Computed values

## AgAlTeSe (Pm, monoclinic)
DFT-HSE06 results
remark: doubtful
calculated band gap: 0.33 eV

## Rb2Mg3GeP4 (C222, orthorhombic)
evGW@r²SCAN results
calculated band gap: 2.37 eV

## Ti2Ru3Bi2 (R3m, rhombohedral)
DFT (LDA) results
calculated band gap: 0.24 eV

## Li2HfF6 (lithium hexafluorohafnate) (P-31m, trigonal)
DFT-HSE06 results
calculated band gap: 9.93 eV